Simulation summary

AgCdInSe3 (Cm, no. 8) | r2SCAN+rVV10 | average volume per atom: 28 Å^3/atom